Computed values

According to PBEsol on r²SCAN geometries, amorphous W39Si23N38 with one W atom replaced by Bi (site average) (remark: not checked against measurements; a learned potential made the glass; some hops end in hardly any well; sites were chosen for an easy hop of the host's atom) has a migration energy for exchange with a neighbouring W vacancy of 1.36 eV.